Simulation summary

A PKA on the Al sublattice of aluminium arsenide [F-43m] (E_PKA = 11.9 eV, one run, T = 0 K, 144 atoms, CN = 4 (As), initial velocity ≈3° off [110] and 38° off the PKA→bonded neighbor vector, impact parameter b = 0.2 Å to Al 4.0 Å ahead) was studied in RPBE on r2SCAN geometries (remark: not checked against measurements), where its stored defect energy after relaxation equals 4.70 eV.
A recoiling Te atom in Sb2Te3 (tetradymite structure, bonded to 6 Sb, 140-atom cell at 0 K, at r2SCAN+rVV10's lattice, kicked along [-0.35 1 -0.65 0.03], 36° from pointing at a bonded neighbour, on a line that passes 0.9 Å from the Te atom 4.2 Å ahead) was studied in r2SCAN molecular dynamics (remark: not checked against measurements), where its stored energy of the relaxed damage for a recoil energy of 10.9 eV equals 1.11 eV and its stored energy of the relaxed damage for a recoil energy of 11.9 eV equals 1.10 eV.
A recoiling Al atom in AlN [P63mc] (wurtzite structure, bonded to 4 N, 192-atom cell at 0 K, kicked along [-0.73 1 -0.27 -0.28], 43° from pointing at a bonded neighbour, on a line that passes 1.0 Å from the N atom 3.5 Å ahead) was studied in r2SCAN molecular dynamics (remark: not checked against measurements), where its stored energy of the relaxed damage for a recoil energy of 88.7 eV equals 7.54 eV.
Within r2SCAN molecular dynamics, a PKA on the O sublattice of indium gallium zinc oxide (layered Ga/Zn-ordered phase, axes b < a < c, first shell 2 Ga and 2 Zn, N = 182, 0 K, initial velocity along [0.54 1 0.46], 52° from the nearest neighbour bond, In atom 4.6 Å along the track at 1.1 Å impact parameter) (remark: not checked against measurements) is found to have a stored energy of the relaxed damage for a recoil energy of 14.3 eV of 5.73 eV.
Within DFT (r2SCAN), a PKA on the As sublattice of ordered In0.5Ga0.5As (CuAu-ordered zinc blende, struck atom bonded to 2 Ga and 2 In, 144-atom supercell at 0 K, kick along [-1 0.25 0.08], 41° off the nearest bond, aimed 1.6 Å wide of the Ga atom 1.9 Å ahead, single trajectory following a 17.2 eV recoil) (remark: not checked against measurements) is found to have a stored defect energy after relaxation of 5.57 eV.
A PKA on the N sublattice of trisilicon tetranitride (β-Si3N4-type, C3-axis site, 3 Si neighbours, 182-atom cell, 0 K, knock-on launched along four-index [-0.96 1 -0.04 0.97], 15° off the nearest bond, miss distance 0.5 Å to the Si atom 1.7 Å ahead, single run at 42.8 eV recoil energy) was studied in PBEsol on r2SCAN geometries (remark: not checked against measurements), where its stored defect energy after relaxation equals 8.11 eV.
Within r2SCAN molecular dynamics, a PKA on the S sublattice of tungsten(IV) sulfide (2H phase, W coordination 3, 150 atoms, 0 K, r2SCAN+rVV10 a and c, Miller-Bravais recoil direction [-0.18 -0.82 1 0.12], 50° from the nearest bond, impact parameter 0.8 Å relative to the W atom 3.9 Å ahead) (remark: not checked against measurements) is found to have a stored energy of the relaxed damage for a recoil energy of 11.9 eV of 6.18 eV.
Within r2SCAN molecular dynamics, a PKA on the Ga sublattice of gallium mononitride [P63mc] (wz, primary knock-on atom with 4 N neighbours, 192 atoms, T = 0 K, launched along [-0.7 1 -0.3 0.12], 50° off a bond, passing 0.8 Å from the Ga atom 3.1 Å downrange) (remark: not checked against measurements) is found to have a stored energy of the relaxed damage for a recoil energy of 35.7 eV of 11.77 eV.
Within HSE06 on r2SCAN geometries, a PKA on the O sublattice of disilicon dinitride oxide (sinoite phase, lattice parameters c < b < a, knock-on atom bound to 2 Si, supercell of 200 atoms at 0 K, launched with 18.8 eV in the [-0.18 0.26 1] direction, 61° from head-on toward a bonded neighbour, N atom 2.5 Å ahead and 1.3 Å off the launch line, single run) (remark: not checked against measurements) is found to have a stored defect energy after relaxation of 7.52 eV.
Within r2SCAN molecular dynamics, a PKA on the Se sublattice of tungsten(IV) selenide (2H phase, CN = 3 (W), 150-atom supercell, T = 0 K, r2SCAN+rVV10 lattice parameters, v₀ ∥ [-0.11 -0.89 1 -0.55], 104° from a bond axis, miss distance 1.2 Å to the Se atom 4.9 Å ahead) (remark: not checked against measurements) is found to have a stored energy of the relaxed damage for a recoil energy of 11.9 eV of 6.83 eV.
A recoiling O atom in HfO2 (monoclinic baddeleyite structure, axes a < b < c, β = 99°, bonded to 3 Hf, 192-atom cell at 0 K, kicked about 3° off [100], 34° from pointing at a bonded neighbour, on a line that passes 1.1 Å from the O atom 2.8 Å ahead, one trajectory after a recoil of 27.1 eV) was studied in DFT (r2SCAN) (remark: not checked against measurements), where its stored defect energy after relaxation equals 4.92 eV.
A recoiling Si atom in SiO2 (α-quartz structure, bonded to 4 O, 180-atom cell at 0 K, kicked about 3° off [11-20], 56° from pointing at a bonded neighbour, on a line that passes 0.3 Å from the Si atom 4.9 Å ahead, one trajectory after a recoil of 35.7 eV) was studied in HSE06 on r2SCAN geometries (remark: not checked against measurements), where its stored defect energy after relaxation equals 7.24 eV.